First-principles data

8-formula-unit CaTiO₃ perovskite supercell with 2 Y substituted for Ca and 2 Al for Ti, 1 SQS cell, stress = 0 by DFT-LDA (remark: not checked against measurements; the perovskite cell's tilts and polarity may come from its cation order) -> energy relative to 0.75 perovskite CaTiO3 + 0.25 perovskite YAlO3 36.4 meV per formula unit